Calculated properties

free-standing (010) slab of polar orthorhombic (Pca21) HfO2 with 6 cation layers, polar axis c, 2×1 cell, bare, doped with 2 Al for Hf and 1 O vacancy per 53 Å² cell, dopants in the middle layers; one-shot HSE06 on r2SCAN+rVV10 orbitals and geometries (remark: not checked against measurements; the doped film is only metastable; the k-mesh can miss a band edge); ionisation energy (face with the higher vacuum level before doping): 8.93 eV; ionisation energy (face with the lower vacuum level before doping): 8.65 eV; electron affinity (face with the higher vacuum level before doping): 3.78 eV; electron affinity (face with the lower vacuum level before doping): 3.50 eV; computed band gap (counting any surface states): 5.15 eV
Ru36Si54N10 with an amorphous structure, melt-quenched; r2SCAN on PBEsol geometries (remark: a learned potential made the glass); rough share of the projected density of states at the Fermi level (on Ru): 86 %; rough share of the projected density of states at the Fermi level (on Si): 12 %; rough share of the projected density of states at the Fermi level (on N): 2 %
tetragonal lead titanate, Au at the Ti position (Au_Ti); r2SCAN meta-GGA; Bader charge of the Au atom (defect charge +1): 1.75 e; Bader charge of the Au atom (defect charge 0): 1.44 e; Bader charge of the Au atom (defect charge -1): 1.26 e; Bader charge of the Au atom (defect charge -3): 0.43 e
4H-SiC(11-20), clean before adsorbing 22.4 H nm⁻², reaction H(g) → H(surface), 1.07 nm² cell; r2SCAN+rVV10 (remark: this method missed its lab check on metals; a rebuilt layer, which a real surface needn't reach); mean reaction energy (from zero up to this coverage): -3.16 eV
(100) LiF surface, reaction Li* + F* + H2O(g) → Li(OH)* + HF(g) at a top Li atom (originally bonded to 5 F), 1.18 nm² cell; HSE06-D3(BJ)//r2SCAN+rVV10 (remark: not checked against measurements); reaction energy of the ligand's uptake: 0.93 eV
non-crystalline HfO2 carrying 6.7 OH per nm² of surface, surface Hf atom (bonded to 7 O, and to Si of the adsorbate; 3.3 Å below the adsorbate-free surface's top heavy atom) beside intact adsorbed SiH2, coverage 0.84 per nm²; HSE06 ΔSCF on r2SCAN+rVV10 geometries (remark: its lab check passed, but had no case like this; one small patch, and a learned potential made the glass; at best metastable, as a reacted form is lower; a bond of the surface opens; less sure for a transition metal in a compound); core-level Hf 4f7/2 binding-energy shift (relative to the substrate's own line): -0.59 eV
alpha-quartz silica, C-Cu pair (C_O–Cu_i), net spin 0 μB at charge +3 and 1 μB at charge +2, in a metastable form at charge +2; r2SCAN meta-GGA (remark: the same atoms are lower as another defect; the pair isn't bound at some charges; an unsure charge correction); mass-weighted displacement ΔQ between the charge states (+3/+2): 7.46 amu^½ Å; largest displacement of an atom between the charge states (+3/+2): 0.87 Å
the gas-phase ion-pair formation e⁻ + AlCl2(NEt2) → AlCl2⁻ + NEt2⁺ (rearranged) + e⁻; CCSD(T)//ωB97X-D3(BJ) (remark: not checked against measurements); thermochemical threshold energy at 0 K: 6.82 eV
amorphous Ga-Zn-O with Ga:Zn = 1:1, Zn atom (bonded to 4 O; 3.20 Å from the defect) at interstitial H (charge +1; as a hydroxyl; nearest metals Ga at 2.4 Å, Zn at 2.6 Å, Zn at 2.6 Å, Ga at 2.6 Å and Zn at 2.7 Å); HSE06 on r2SCAN geometries (remark: such values missed their lab check; a learned potential made the glass); quadrupole coupling C_Q of ⁶⁷Zn: 22.3 MHz
wurtzite AlN (space group P63mc), Ir on Al's site, charge 0, spin 1, about C3v symmetry, nucleus: N with 3 Al at 1.90 Å and 1 Ir at 2.06 Å, 2.06 Å from the atom with the most spin; r2SCAN on HSE06 geometries (remark: in a test radical the isotropic part was over 25% off the all-electron value); isotropic ¹⁴N hyperfine coupling a: 0.34 MHz; axial ¹⁴N hyperfine coupling b (A∥ = a + 2b): -0.82 MHz
amorphous In-Zn oxide (In:Zn = 5:1), O atom (bonded to 4 In; to 3 In without the defect; 3.23 Å from the defect) at interstitial H (charge -1; as a hydroxyl; nearest metals In at 2.6 Å, In at 3.0 Å, In at 3.0 Å, In at 3.3 Å and In at 3.3 Å); r2SCAN meta-GGA (remark: such values missed their lab check; a learned potential made the glass; the structure isn't a minimum in HSE06; it may ionize in a larger cell; metals trap two of the electrons, and in HSE06 such forms are almost never as stable as charge +1; includes a lasting rearrangement of the glass); quadrupole coupling C_Q of ¹⁷O: -3.22 MHz; field-gradient asymmetry η: 0.78
GaN(10-10) with 1 ML NH2 atop surface Ga and 1 ML H atop surface N (one per site), band of the symmetric N-H stretch of weakly hydrogen-bonded NH2 bonded to Ga (one mode per cell) at the reacting site after the step N-H* + HfCl4 → N-HfCl3* + HCl, 1.0 nm² cell; r2SCAN+rVV10 (remark: the product may have lower forms; rough for a hydrogen-bonded group); anharmonic wavenumber (Morse estimate): 3286 cm-1